Calculated properties

Calculations on the band of the Si-O stretch of O bonded to Si and Zr (mixed with the Zr-O stretch of O bonded to Si and Zr; one mode per cell) at the reacting site after the step Zr-O-H* + HfCl4 → Zr-O-HfCl3* + HCl (earlier: ZrCl4 binds at O-H and loses Cl as HCl, then H2O replaces the grafted group's Cl with OH, releasing HCl (three times)) on α-cristobalite SiO2(101) surface with 4.9 single silanol groups per nm² (1.6 nm² per periodic cell) with DFT (PBEsol) (remark: the product may have lower forms) yield an average bond length for the stretching mode of 1.628 Å.

With r²SCAN+rVV10, we obtain for the band of the Ga-O stretch of O bonded to Ga and Si (one mode per cell) at the reacting site before the step O-H* + O-SiH2(NHtBu)* → (O)2SiH2* + tBuNH2 (earlier: SiH2(NHtBu)2 binds at O-H and loses NHtBu as tBuNH2) on InGaZnO4 (amorphous, surface OH: 6.9 nm⁻²) (1.2 nm² per periodic cell) (remark: one small patch, and a learned potential made the glass) an average bond length for the stretching mode of 1.795 Å, a k∥ (Cartesian, interatomic, along the bond) of 17.7 eV/Å² and a contrib. of named motion to band of 60 %.

Calculations on the band of the antisymmetric N-H stretch of NH2 bonded to Hf (3 modes per cell) at the reacting site before the step N-H* + N-Hf(NH2)3* → (N)2Hf(NH2)2* + NH3 (earlier: HfCl4 binds at N-H and loses Cl as HCl, then NH3 replaces the grafted group's Cl with NH2, releasing HCl (three times)) on β-Si3N4(0001) with 6.0 NH2/nm² and 6.0 NH/nm² (1.5 nm² per periodic cell) with rev-vdW-DF2 yield an average bond length for the stretching mode of 1.023 Å.

Calculations on the band of the antisymmetric C-H stretch of CH3 bonded to Si (6 modes per cell) at the reacting site before the step SiMe3* → SiMe2* + Me* (earlier: SiMe3(NMe2) dissociates at its bond to NMe2) on clean Ir(111) surface (1.0 nm² per periodic cell) with rev-vdW-DF2 yield an average bond length for the stretching mode of 1.104 Å.

With rev-vdW-DF2, we obtain for the band of the C-H stretch of CH2 bonded to C and three Ru (the lower in wavenumber of 2 such; one mode per cell) at the reacting site after the step ZnEt* → Zn* + Et* (earlier: ZnEt2 dissociates at its bond to Et) on bare Ru(0001) (1.0 nm² cell) (remark: the product may have lower forms) an average bond length for the stretching mode of 1.164 Å.

With r²SCAN+rVV10, we obtain for the band of the antisymmetric Al-O stretch of O bonded to three Al and Mo (the higher in wavenumber of 2 such; one mode per cell) at the reacting site after the step MoF6 → MoF5* + F* on clean alpha-Al2O3 (0001) (1.4 nm² per periodic cell) (remark: the product may have lower forms) an average bond length for the stretching mode of 1.836 Å and a k∥ (Cartesian, interatomic, along the bond) of 8.9 eV/Å².

Calculations on the band of the Ge-H stretch of GeH bonded to Ge and two Si (one mode per cell) at the reacting site after the step SiHCl3(g) → SiCl3* + H* (at the two atoms of one dimer (bare Ge and bare Ge)) on bare Si(001)-2×1 (2.4 nm² per periodic cell) with rev-vdW-DF2 (remark: the product may have lower forms) yield an average bond length for the stretching mode of 1.554 Å.